{"formula": "SbPO4", "sg": "P21/m", "xc": "vdW-DF-cx", "volume per atom [A^3/atom]": 13.5}
{"formula": "tetragonal TlInTe2", "sg": "I4/mcm", "xc": "r²SCAN", "formation energy from the elements [eV per atom]": -0.18}
{"formula": "intermetallic Li4Pd3Ga", "sg": "R-3m", "xc": "r²SCAN", "volume per atom [A^3/atom]": 13.5}
{"formula": "copper chromium fluoride CuCrF6", "sg": "R-3", "xc": "r2SCAN+U", "net magnetic moment μ [μ_B/atom]": 0.12}
{"formula": "Nb5SiB2 T2 phase", "xc": "r²SCAN", "bulk modulus B [GPa]": 227}
{"formula": "B2 NiSi", "sg": "Pm-3m", "xc": "r²SCAN", "ρ [g/cm³]": 6.57, "cohesive energy per atom [eV per atom]": 4.90, "N(E_F) [per eV per atom]": 0.212, "experiment": "NiSi (B31 (MnP type), Pnma): density = 5.86 g/cm³"}
{"formula": "intermetallic Mn2Co", "sg": "Imma", "xc": "r²SCAN", "Wulff shape elongation": 1.01, "particle flatness (Wulff model)": 1.07, "percentage of total facet area from the dominant form in the equilibrium morphology [%]": 36.5, "mean specific surface energy of the Wulff polyhedron [J/m^2]": 2.08, "ΔE_f (5 nm particle) [eV per atom]": 0.099, "sphericity of the Wulff shape": 0.95}
{"formula": "Ba1 K4 O26 Si4 Ta6", "sg": "Amm2", "case": "substitutional Zr on the Ta site", "xc": "the study of a defect (r2SCAN, against HSE06's band edges, with one trapped carrier's self-interaction removed)", "defect formation energy for a midgap Fermi level, minimized over the allowed atomic chemical potentials [eV]": 0.38}
{"formula": "Mg4Te3S", "sg": "Pmm2", "xc": "HSE", "calculated band gap E_g [eV]": 2.65}
{"formula": "Ag8 Ge4 Hg3 Mn1 O16", "sg": "Imm2", "xc": "r²SCAN", "remark": "with spin-orbit coupling", "energy relative to the most stable decomposition products [meV atom⁻¹]": 107}
{"formula": "wurtzite-stannite Cu2HgSiSe4", "case": "(0 1 0) surface", "xc": "r²SCAN", "valence band maximum below the vacuum level [eV]": 5.08}
{"formula": "intermetallic Mg7Ga", "sg": "P-6m2", "xc": "r²SCAN", "ρ [g/cm³]": 2.33, "energy relative to the most stable decomposition products [meV atom⁻¹]": 37, "cohesive energy per atom [eV per atom]": 1.88, "N(E_F) [per eV per atom]": 0.35}